ordered Zr0.75Ti0.25Se0.25Te1.75 (P3m1) by r²SCAN+D3(BJ)-ATM => N(E) within ~0.4 eV of EF 0.370 states/eV per atom
Au4Cu2Sr3 (C2/m), Ag_Cu center, 1-in-6 replacement by HSE => N(E) within ~0.4 eV of EF 0.326 states/eV per atom
CHf3N2Nb (I4mm), Si_C center, 1-in-5 replacement by HSE => N(E) within ~0.4 eV of EF 0.349 states/eV per atom
IrRu5W2 (I4/mmm) by HSE => N(E) within ~0.4 eV of EF 0.608 states/eV per atom
ordered Zr0.5Ti0.5SiTe (P4mm) by SOGGA => N(E) within ~0.4 eV of EF 0.270 states/eV per atom
CrF6Na (Fm-3m), Sr_Na center, 1-in-4 replacement by DFT-LDA (remark: doubtful: the average over energy may be far from the value at the Fermi level itself, and can even change the other way) => N(E) within ~0.4 eV of EF 0.514 states/eV per atom
C3Ge4Si5 (P3m1), neutral Ge_C center (site 2 of 3), 36-atom simulation cell by GGA-PBEsol => N(E) within ~0.4 eV of EF 0.196 states/eV per atom
tau-manganese aluminum, Fe_Mn center, 1-in-16 replacement by HSE => N(E) within ~0.4 eV of EF 0.359 states/eV per atom, near-EF spin polarization -34.12 %, max. atomic spin moment ms 4.023 μB
Ga4PtSr2Zn3 (P-4m2), neutral Vac_Ga center (site 3 of 3), 30-atom simulation cell by optB88-vdW => N(E) within ~0.4 eV of EF 0.441 states/eV per atom
N2PW3 (P-62c) by GGA-PBEsol => N(E) within ~0.4 eV of EF 0.493 states/eV per atom
Pd3Pt5 (R-3m), Cu_Pd center, 1-in-12 replacement by GGA-PBEsol => N(E) within ~0.4 eV of EF 1.515 states/eV per atom
IrNi5 (Amm2) by r²SCAN => N(E) within ~0.4 eV of EF 1.295 states/eV per atom, near-EF spin polarization -63.37 %, max. atomic spin moment ms 0.857 μB
Zr3Nb2CN4 (Cm), W substituting for Nb (next to 3 C and 3 N), 1 in 6 by DFT-LDA => N(E) within ~0.4 eV of EF 0.332 states/eV per atom
HfMg3Zr12 (P4/mmm) by r²SCAN+D3(BJ)-ATM => N(E) within ~0.4 eV of EF 1.036 states/eV per atom
Cd3S4Sn (P4/mmm), Sb_S center (next to 5 Cd and 1 Sn), 1-in-16 replacement by r²SCAN+SOC => N(E) within ~0.4 eV of EF 0.123 states/eV per atom
scandium monotelluride (P6_3/mmc), Sn_Sc center, 6.25% Sn-doped by TM => N(E) within ~0.4 eV of EF 0.639 states/eV per atom